Simulation summary

With PET-OMAD-S (machine-learned potential), we obtain for Al<sub>5</sub>As<sub>2</sub>Sb<sub>3</sub> (R3m, No. 160) a bulk elastic modulus of 56 GPa.